First-principles data

| compound | space group | theory | 6p orbital population per Bi atom (occupied states) | occupied Bi 6p band center relative to the Fermi level [eV] |
|---|---|---|---|---|
| Zr4CrBi2 | No. 140 | r²SCAN | 3.7 | -2.45 |